First-principles data

We ran r²SCAN+rVV10 on rhombohedral Sc7NBr12 [R-3] and found that its Fermi-level spin polarization is 79 %. We ran r2SCAN on AlB2-type TiB2 and found that its real part of the dielectric function at 633 nm is -0.08 and its ε″(633 nm) is 24. We ran r2SCAN on trigonal Nb2GdK3O8 [P-3m1] and found that its computed band gap Eg is 4.80 eV. We ran r2SCAN on orthorhombic Mo3Sc2Si4 [Pnma] and found that its incompressibility is 178 GPa. We ran r²SCAN shifted to the HSE06 gap on Rb2PmPuO6 [Fm-3m] (remark: 4f levels left out) and found that its long-wavelength limit of the optical refractive index n∞ is 2.14, its optical dielectric constant is 4.58, its 589 nm refractive index is 2.27, its νd is 10, its direct absorption onset at α = 1 μm⁻¹ is 3.23 eV and its computed absorption onset relative to the band gap is 0.02 eV. When cubic Pd2Am [Fd-3m] is calculated with r2SCAN, the electronic density of states N(EF) with SO coupling is 1.48 per eV per atom. When cubic YPb2SbO6 [Fm-3m] is calculated with r²SCAN shifted to the HSE06 gap, the direct absorption onset at α = 10 μm⁻¹ is 4.48 eV, the α_dir(589 nm) is 0.00 per μm and the η_max of an ideal 0.5 μm thick solar cell (direct transitions only) is 0.7 %. We ran r2SCAN on hexagonal Rh3Ti [P63/mmc] and found that its formation energy is -0.65 eV per atom. When orthorhombic NaOH·H2O [Pbca] is calculated with r²SCAN+rVV10 shifted to the HSE06 gap, the n (E ∥ a, λ = 589 nm) is 1.48, the n (E ∥ b, λ = 589 nm) is 1.46 and the index of refraction along c at a wavelength of 589 nm is 1.50. When triclinic C26H22N4O2 [P-1] is calculated with r2SCAN, the r2SCAN gap without SOC is 2.01 eV. When monoclinic AlIn2Au5 [Cm] is calculated with r2SCAN, the electronic density of states N(EF) with SO coupling is 0.31 per eV per atom. When monoclinic Ga3PtY3 [C2/m] is calculated with r2SCAN, the ε2 at 3 eV excluding the intraband (Drude) term is 9.2 and the ε2 at 5 eV excluding the intraband (Drude) term is 9.0. When tetragonal Sn2KCl5 [I4/mcm] is calculated with r²SCAN+rVV10, the valence-band separation Ev1 − Ev2 is 0.07 eV. We ran r2SCAN on tetragonal InCuPtPd [I-4m2] (remark: metallic, and in good metals electrons carry most of the heat) and found that its Pugh's ratio B/G is 3.05, its longitudinal speed of sound is 4.36 km s⁻¹, its sound velocity vT (shear mode) is 2.08 km s⁻¹, its Debye sound velocity vD is 2.34 km s⁻¹, its Debye temp. is 281 K and its κph,min is 0.77 W/m·K. When orthorhombic InZrIr2 [Pmmm] is calculated with r2SCAN, the ε2 at 0.5 eV excluding the intraband (Drude) term is 9.6, the ε2 at 0.75 eV excluding the intraband (Drude) term is 17, the ε2 at 1 eV excluding the intraband (Drude) term is 12, the ε2 at 1.25 eV excluding the intraband (Drude) term is 14, the ε2 at 1.5 eV excluding the intraband (Drude) term is 17 and the ε2 at 2 eV excluding the intraband (Drude) term is 21. When rhombohedral Pt3Sc4 [R-3m] is calculated with r2SCAN, the ρλ figure of merit along the worst transport axis is 23.4 ×10⁻¹⁶ Ω m².